Task: estimate the rev-vdW-DF2 result for the reaction WOF3* → WOF2* + F* on W(110).
Answer: TS W···F distance (bond cleavage) 2.53 angstrom, absolute value of the transition-state imaginary frequency, frozen slab 81 1/cm, net Bader charge of the adsorbate at the transition state -1.34 e and zero-point energy contribution to the forward activation barrier -0.02 eV

Q: What does rev-vdW-DF2 give for WOF4* + H* → WOF3* + HF* on Si-terminated tetragonal WSi2(112)?
A: The TS W···F distance (bond cleavage) is 2.16 angstrom, the length of the forming F-H bond in the transition state is 1.23 angstrom, the absolute value of the transition-state imaginary frequency, frozen slab is 901 1/cm, the net Bader charge of the adsorbate at the transition state is -0.41 e and the zero-point energy contribution to the forward activation barrier is -0.10 eV.